formula & space group & theory & E$_{form}$ [eV/atom] \\
\hline
ordered Cu$_3$In$_{0.5}$Ga$_{0.5}$ & P$\bar{6}$m2 & r²SCAN+SOC & -0.04 \\